Computed values

The point defect Li_{i} in rhombohedral Pb2ZrTiO6 (PZT 50/50) [R3m] was studied in DFT-HSE06 (remark: this charge state isn't settled), where its nearest-neighbour distance dNN of Li (neighbour: O), charge +1 equals 1.97 Å and its nearest-neighbour distance dNN of Li (neighbour: O), charge 0 equals 1.98 Å.